DFT results

r²SCAN predicts that CeCuGe$_{2}$ (Cmcm) has a ρ of 7.42 g/cm³, a formation energy ΔE$_{cp}$ relative to the most competing phases of -7 meV atom⁻¹, an atomisation energy per atom of 4.53 eV per atom and a total DOS at the Fermi energy of 0.35 per eV per atom.

r²SCAN+rVV10 gives Mg$_{3}$TeO$_{6}$ (magnesium orthotellurate) (R$\bar{3}$) a ρ of 4.50 g/cm³, a formation energy ΔE$_{cp}$ relative to the most competing phases of -46 meV atom⁻¹ and an atomisation energy per atom of 4.90 eV per atom. When it is measured, the density is 4.47 g/cm³ (rhombohedral Mg3TeO6 type, X-ray density).